PBE gives Tl2TeBr6 (P4/mnc) a density of 5.18 g cm⁻³, an E_hull (compound itself excluded from the hull) of 13 meV/atom and an atomisation energy per atom of 2.26 eV/atom.
r²SCAN predicts that Re2W2ScB5 (Cmcm) has a bulk modulus of 318 GPa.
PBE gives layered RhLiO2 (R-3m) a net spin moment of 0.00 Bohr magnetons per atom.
r2SCAN+rVV10 predicts that InSc2KTe4 (C2/m) has a formation energy per atom of -1.24 eV/atom.
r2SCAN+U+V gives rubidium ferrite (I-42d) (element: Fe) an average linear-response Hubbard U (r2SCAN) of 5.80 eV and a r2SCAN linear-response inter-site V averaged over the ligands of 1.63 eV.
r2SCAN+rVV10 predicts that EuAg2SnSe4 (I222) (remark: the magnetic order is undecided) has a maximum local moment m_max of 6.91 μB, a volume magnetization μ_0M of 0.00 T and an energy by which FM order is favored over the best competing order of -2 meV per magnetic atom.
r2SCAN+U predicts that Ba2YMoO6 (Immm) has a density of 6.20 g cm⁻³ and an E_hull (compound itself excluded from the hull) of -29 meV/atom.
PBEsol+U+V gives CoBaRaF6 (I4mm) a fraction of d character at the top of the valence band in PBEsol+U+V of 46 %, an average U value from linear response theory of 7.03 eV and a mean extended Hubbard parameter V for metal–ligand pairs (linear response) of 1.28 eV.
r2SCAN+U fit to orders predicts that Mn7La2O10 (I-4m2) (transition: Curie) has a paramagnetic Curie temperature θ_p by total-energy mapping of magnetic orders of -997 K.
HSE06 with spin-orbit coupling gives InCsSe2 (C2/c) a ΔE_g (smallest vertical gap minus band gap, HSE06 with SOC) of 0.00 eV and an E_g(HSE06) − E_g(HSE06+SOC) of 0.10 eV.
PBE predicts that U3N2Po2 (I4/mmm) has a net spin moment of 1.14 Bohr magnetons per atom.
r²SCAN gives L21 InPd2Tm an average volume per atom of 18.6 Å³ per atom.